Calculated properties

Compound & Space group & System & Theory & Surface energy γ [J m⁻²] \\
\hline
Li2BaCaP2 & P-3m1 & (11-20) surface, 11.0 Å film & DFT (PBEsol) & 0.80 \\